Calculated properties

polar orthorhombic (Pca21) Hf0.5Zr0.5O2 with Sb on 18.8% of the cation sites and compensating vacancies on 4.69% of the O sites, stress-free, one quasi-random Hf13Zr13Sb6O61 cell; DFT-PBEsol (remark: not checked against measurements); calculated bandgap (counting any defect levels): 2.34 eV